ZrCl4 (P2/c), (110) surface, ending in Cl over Cl by r2SCAN+rVV10 -> outer atoms move out from slab middle (Cl) 0.02 Å
Sr$_{2}$Ni(SeO$_{3}$)$_{3}$ (P$\bar{1}$, #2), (001) surface, top layer O, then Se, O, O and O by r2SCAN+U -> outer atoms move out from slab middle (O) -1.00 Å
MgAlF$_{5}$ (Immm, #71), (010) surface, top layer F, then MgAlF$_{3}$ by r2SCAN meta-GGA -> outer atoms move out from slab middle (F) 0.07 Å
FeMoN$_{2}$ (P6$_{3}$/mmc, #194), (10$\bar{1}$0) surface, top layer N, then FeMo by r2SCAN meta-GGA -> outer atoms move out from slab middle (N) -0.21 Å